Simulation summary

* wolframite-type InVO4 (space group P2/c), Zn substituting for V, 1 in 4: r²SCAN total spin magnetic moment of the cell 3 μ_B, maximum local spin moment 0.795 μ_B
* BaAuIn₃ (space group I4mm), (100) face, t_film = 7.1 Å: r2SCAN+D3(BJ) γ_surf 0.85 J m⁻²
* In₃Ga₃P₄As₂ (space group Pmm2), P(In)⁰ center (next to 2 As and 2 P), 24-atom simulation cell: r²SCAN average outward displacement of the defect's nearest neighbors -0.137 angstrom, largest displacement of a host atom 0.386 angstrom
* Hf3ZrC2N2 (space group R3m), B substituting for C (next to 3 Hf and 3 Zr), 1 in 8: GAM N(E) within ~0.4 eV of EF 0.230 states/eV per atom
* RaThN₂ (space group P6₃/mmc), Va(N)⁰ center, 32-atom supercell, elemental reference states: optPBE-vdW (remark: doubtful: it includes the strain energy of another functional's geometry) defect formation enthalpy ΔHf 2.85 eV
* 1T-niobium disulfide, Li(Nb) center, 1 out of 9: r2SCAN+D3(BJ) cell length a 3.417 angstrom, c-axis lattice parameter 5.801 angstrom, ⟨d⟩ from the doped site to its 6 NNs 2.518 angstrom, ΔV/V (per-atom volumes) 1.518 %
* Hf₂TaNb₃C₆ (space group P3̄m1), Va(C)⁰ center (next to 6 Nb), 48-atom supercell, elemental reference states: vdW-DF3-opt2 (remark: doubtful: it includes the strain energy of another functional's geometry) defect formation enthalpy ΔHf 0.34 eV
* Ca₂BiSbO₆ (space group R3̄): GGA-PBEsol Hill shear modulus 59.91 GPa, E_Hill 155.1 GPa, elastic constant C11 235.7 GPa, elastic constant C12 108.1 GPa
* sulfur trioxide (space group P2₁/c), Nb(S) center, 1 out of 8: r2SCAN+rVV10 total spin magnetic moment of the cell 1 μ_B, maximum local spin moment 0.722 μ_B
* La₃Rh₂AgIn₃ (space group P6̄2m), (101̄0) face, t_film = 19.6 Å: r²SCAN average nearest-neighbor distance 2.900 angstrom, height difference between the highest and lowest nuclei in the film 18.60 angstrom, closest atom–atom distance 2.725 angstrom
* Mg₂SeI₂ (space group P3̄m1), 2D sheet, 3-layer stack: SCAN+rVV10 E_vac − E_VBM 6.41 eV
* Hf₃RhCo₂ (space group Cmmm), (100) face, t_film = 9.0 Å: optPBE-vdW N(E) within ~0.2 eV of EF 0.661 states/eV per atom
* BeAg2SiTeSe3 (space group P1): HLE17 effective mass of electrons 0.21 m_0
* Lu2S2Te (space group Immm): LDA (remark: doubtful: it includes the strain energy of another functional's geometry) enthalpy of formation -1.84 eV atom⁻¹
* CrPt₆Au (space group P4/mmm), Ga(Pt) center (next to 4 Au and 8 Pt), 1 out of 24: r²SCAN substitutional energy -1.10 eV
* CoAl₃ (space group Cmcm), Va(Al)⁰ center (12-fold site), 24-atom simulation cell: r2SCAN+rVV10 spin polarization ratio near the Fermi energy -7.44 %, total spin magnetic moment of the cell 2.167 μ_B, maximum local spin moment 0.500 μ_B
* Mg5PdIn2 (space group I4/mmm): GGA-PBEsol N(E) within ~0.4 eV of EF 0.385 states/eV per atom, Hill shear modulus 20.28 GPa, E_Hill 54.45 GPa, highest Γ-point phonon frequency of the simulation cell 300.3 cm⁻¹, Poisson's ratio (Voigt–Reuss–Hill average) 0.342, polycrystalline longitudinal sound velocity 4.212 km s⁻¹
* BaNiO₂ (space group Cmcm), Ir(Ni) center, 1 out of 8: r2SCAN+rVV10 theoretical maximum bandgap in the neighbourhood of the Fermi energy 0.412 eV, theoretical ε(lowest unoccupied) − ε(highest occupied) 0.412 eV
* RbK₄F₅, (110) surface slab, ≈11-Å-thick layer, film plane {321} in the underlying cubic frame: SOGGA E_vac − E_VBM 5.27 eV
* Ti₃Ni₄ (space group R3̄), Be(Ni) center (14-fold site), 1 out of 16: AM05 N(E) within ~0.4 eV of EF 0.919 states/eV per atom
* MgCd3Te4 (space group Cm), (010) surface, 6.9 Å film: r²SCAN EA 3.35 eV
* K2Sb2SeTe3 (space group P1), Bi substituting for Te (site 2 of 3), 1 in 12: r2SCAN+D3(BJ)-ATM total spin magnetic moment of the cell 1 μ_B, maximum local spin moment 0.414 μ_B
* BiAlO3 (space group P4mm), Ge substituting for Bi, 1 in 8: HSE06 cell length a 3.595 angstrom, c-axis lattice parameter 4.564 angstrom, ⟨d⟩ from the doped site to its 4 NNs 1.911 angstrom, ΔV/V (per-atom volumes) 0.050 %
* Hf₄Ru₃Ir (space group I4/mmm), (100) face, t_film = 4.6 Å: HISS E_vac − EF 4.18 eV